Calculated properties

According to r²SCAN+U, monoclinic Hg2Mn3O8 (C2/m) has a m_e* (4° from [001]) of 1.3 m_e, an electron m* (∥ b) of 1.5 m_e and an electron mass in a direction 4° away from the perpendicular to the b–c plane of 1.9 m_e.
At the r²SCAN+U+rVV10 level, Mn2Sb3O5I3 (P-1) shows an electron mass in a direction 6° away from the perpendicular to the b–c plane of 0.57 m_e, an electron effective mass at 22° from the b axis of 1.5 m_e and an electron effective mass m_e* at 19° to [011] of 3.3 m_e.
At the r2SCAN level, KAcCuO3 (C2/m) shows an electron m* (∥ b) of 0.60 m_e and a m_e* at 2° from a of 16 m_e.
At the r2SCAN level, SrLuCuSe3 (Cmcm) shows an effective mass of electrons along the crystallographic a axis of 0.32 m_e, an electron m* (∥ b) of 0.87 m_e and a c-axis electron effective mass of 0.96 m_e.